{"formula": "YIr2P2", "sg": "C2, No. 5", "xc": "DFT (r2SCAN)", "density [g/cm³]": 10.05, "cohesive energy [eV/atom]": 6.08, "states at Fermi level [per eV per atom]": 0.324}
{"formula": "aragonite CaCO3", "sg": "Pnma", "xc": "DFT (r2SCAN)", "density [g/cm³]": 2.96, "energy above competing phases [meV/atom]": -223, "cohesive energy [eV/atom]": 6.08, "experiment": "density = 2.94 g/cm³ (aragonite, specific gravity); CaCO3 (R-3c): cohesive energy = 2849.3 kJ/mol (298.15 K, enthalpy of atomisation at 298 K)"}
{"formula": "colquiriite-type LiCaVF6", "case": "element: Li", "xc": "DFT (r2SCAN)", "energy above rivals once emptied of Li [meV per atom]": -5}
{"formula": "HgSe2", "sg": "C2/m", "xc": "optB86b-vdW", "net magnetic moment [μB per atom]": 0.00}
{"formula": "CsCoCl3", "sg": "P63/mmc", "xc": "hybrid DFT (HSE06)", "theoretical band gap [eV]": 4.29}
{"formula": "Gd4N2Se3", "sg": "C2/m, No. 12", "xc": "DFT (PBE)", "largest atomic moment [μB]": 6.76, "magnetisation [T]": 0.00, "lead of parallel spins over the best other order [meV per magnetic atom]": -8}
{"formula": "MoGaSb", "sg": "P4/nmm", "xc": "DFT (r2SCAN)", "bulk modulus [GPa]": 149}
{"formula": "Na4CoO3", "sg": "Cc", "xc": "DFT (r2SCAN)", "density [g/cm³]": 2.87, "energy above competing phases [meV/atom]": 0, "cohesive energy [eV/atom]": 3.58}
{"formula": "Cs2TlFeO4", "sg": "C2221, No. 20", "xc": "DFT (r2SCAN)", "volume [Å³ per atom]": 20.8}
{"formula": "CsAgH2", "sg": "I4/mcm, No. 140", "xc": "DFT (r2SCAN)", "volume [Å³ per atom]": 23.2}
{"formula": "tetragonal tungsten bronze Ba3Ta5O15", "xc": "DFT (r2SCAN)", "bulk modulus [GPa]": 188}
{"formula": "Sr2CrF6", "sg": "I4/mmm, No. 139", "xc": "r2SCAN+U", "net magnetic moment [μB per atom]": 0.00}
{"formula": "YPtAs", "sg": "F-43m, No. 216", "xc": "DFT (r2SCAN)", "shear modulus [GPa]": 37, "Young's modulus [GPa]": 100}
{"formula": "NaCo3CrS5", "sg": "R-3m, No. 166", "xc": "DFT (r2SCAN)", "net magnetic moment [μB per atom]": 0.00}
{"formula": "AgInOCl2", "sg": "Cmcm, No. 63", "xc": "hybrid DFT (HSE06)", "theoretical band gap [eV]": 0.63}
{"formula": "Ca4MnO5", "sg": "R-3m", "xc": "hybrid DFT (HSE06)", "theoretical band gap [eV]": 4.31}